First-principles data

BaPaRbSe4 (I4mm)
functional: HSE06
computed minimum vertical gap between the valence and conduction bands: 2.02 eV
computed E_gap with SO coupling: 1.54 eV
computed Eg^dir (with SOC): 1.79 eV

CaFe2As2 (I4/mmm)
functional: HSE06
computed minimum vertical gap between the valence and conduction bands: 0.57 eV

Sr3Cr(BO3)3 (R-3)
functional: HSE06
computed minimum vertical gap between the valence and conduction bands: 4.90 eV

GdO8RbTe2 (C2/c)
functional: HSE06
computed minimum vertical gap between the valence and conduction bands: 3.89 eV
computed E_gap with SO coupling: 3.89 eV

AlF6Fr2Na (R-3m)
functional: HSE06
computed minimum vertical gap between the valence and conduction bands: 8.49 eV
computed E_gap with SO coupling: 7.89 eV
computed Eg^dir (with SOC): 7.89 eV

F6Hg3O2V (C2/m)
functional: r2SCAN+U+rVV10
computed minimum vertical gap between the valence and conduction bands: 0.92 eV
computed E_gap with SO coupling: 0.88 eV

CeCl5Cs (C2/c)
functional: HSE06
computed minimum vertical gap between the valence and conduction bands: 2.94 eV
computed E_gap with SO coupling: 2.77 eV
computed Eg^dir (with SOC): 2.79 eV

BaGaNaSe3 (Pnma)
functional: HSE06
computed minimum vertical gap between the valence and conduction bands: 2.75 eV
computed E_gap with SO coupling: 2.72 eV